We ran r2SCAN+rVV10 on non-crystalline Ga₂O₃–ZnO–In₂O₃–SnO₂ (52.4 mol% Ga₂O₃, 28.6 mol% ZnO, 6.3 mol% In₂O₃, 12.7 mol% SnO₂) (remark: a learned potential made the glass; this method failed its lab check; its conductivities tend to be low) and found that its Allen-Feldman thermal conductivity (100 K) is 0.465 W/(m K), its Allen-Feldman thermal conductivity (150 K) is 0.613 W/(m K), its Allen-Feldman thermal conductivity (200 K) is 0.712 W/(m K), its Allen-Feldman thermal conductivity (250 K) is 0.780 W/(m K), its Allen-Feldman thermal conductivity (400 K) is 0.887 W/(m K) and its Allen-Feldman thermal conductivity (500 K) is 0.920 W/(m K). When amorphous Ge42S38Te20 is calculated with r2SCAN+rVV10 (remark: a learned potential made the glass; this method failed its lab check; its conductivities tend to be low), the Allen-Feldman thermal conductivity (600 K) is 0.180 W/(m K). We ran r2SCAN+rVV10 on non-crystalline Al₂O₃–MgO–SiO₂ (51.5 mol% Al₂O₃, 33.3 mol% MgO, 15.2 mol% SiO₂) (remark: a learned potential made the glass; this method failed its lab check; its conductivities tend to be low) and found that its Allen-Feldman thermal conductivity (600 K) is 1.73 W/(m K). When non-crystalline Al₀.₇₅Si₀.₁₆Y₀.₀₉O₀.₈₁N₀.₅₂ is calculated with r2SCAN+rVV10 (remark: a learned potential made the glass; this method failed its lab check; its conductivities tend to be low), the Allen-Feldman thermal conductivity (100 K) is 0.490 W/(m K), the Allen-Feldman thermal conductivity (150 K) is 0.778 W/(m K), the Allen-Feldman thermal conductivity (200 K) is 0.997 W/(m K), the Allen-Feldman thermal conductivity (250 K) is 1.16 W/(m K), the Allen-Feldman thermal conductivity (400 K) is 1.43 W/(m K) and the Allen-Feldman thermal conductivity (500 K) is 1.52 W/(m K).